Ag3Sn (Cmcm) | DFT-r2SCAN | density: 9.559 g/cm³ | mean distance to the nearest neighbour: 2.840 Å | lattice constant a: 3.011 Å | lattice constant b: 11.00 Å | lattice constant c: 9.276 Å | mean distance from Ag to its 8 nearest neighbours: 2.930 Å [expt.: Ag3Sn (Cu3Ti type (oP8), Pmmn): density = 9.93 g/cm³]
MnPdCo5Ni (Amm2) | DFT-r2SCAN | density: 9.073 g/cm³ | mean distance to the nearest neighbour: 2.460 Å | lattice constant a: 4.188 Å | lattice constant b: 5.012 Å | lattice constant c: 8.975 Å | mean distance from Ni to its 12 nearest neighbours: 2.559 Å
Pd4Cd2Ag3 (Immm) | DFT-r2SCAN | density: 10.79 g/cm³ | mean distance to the nearest neighbour: 2.814 Å | lattice constant a: 4.059 Å | lattice constant b: 8.518 Å | lattice constant c: 8.677 Å | mean distance from Ag to its 12 nearest neighbours: 2.872 Å
SrPb2Sn3Se9 (C2) | DFT-PBEsol | density: 5.663 g/cm³ | mean distance to the nearest neighbour: 2.787 Å | lattice constant a: 12.32 Å | lattice constant b: 10.10 Å | lattice constant c: 7.798 Å | β of the conventional cell: 108.5 °